DFT results

Compound & Symmetry & System & Functional & Remark & Result \\
\hline
Cu2MoBr6 & No. 148 & - & PBEsol+SOC & - & electronic DOS in a window of about ±0.2 eV centered on the Fermi energy 0.495 states/eV per atom; maximum spin magnetic moment on a single atom 1.794 μB; magnitude of the largest atomic orbital magnetic moment 0.061 μB \\
ordered TiMoS2.5Te1.5 & No. 156 & neutral sulfur vacancy defect (site 4 of 5), 36-atom cell, μi = μi(pure element) & HSE06 & doubtful: it includes the strain energy of another functional's geometry & ΔEf 3.15 eV \\
CaBi2HfO6 & R3 & Ge substituting for Bi (site 2 of 2), 1 in 6 & TASK & - & net spin magnetisation per cell 1 μB; maximum spin magnetic moment on a single atom 0.408 μB \\
Cs2CaSe2 & No. 15 & neutral cesium vacancy defect, cell size N_atoms = 30 & HSE06 & doubtful & net spin magnetisation per cell 0.500 μB; maximum spin magnetic moment on a single atom 0.177 μB \\
Sr2AgBi & No. 225 & (110) surface, slab thickness = 8.4 Å & r²SCAN+D4 & doubtful & work function φ 2.93 eV \\
InTeS2 & No. 166 & (11-20) surface, slab thickness = 13.2 Å & TM & doubtful: it includes the strain energy of another functional's geometry & surface energy per unit area 0.43 J/m^2 \\
MgCd5S2Se4 & No. 146 & arsenic replacing selenium (next to 3 Cd and 1 Mg), substitution level 1/8 & LDA & doubtful: it includes the strain energy of another functional's geometry & substitution energy 2.38 eV \\
TaW2Mo8 & No. 12 & (001) surface, slab thickness = 5.9 Å & r²SCAN+SOC & - & electronic DOS in a window of about ±0.2 eV centered on the Fermi energy 0.956 states/eV per atom \\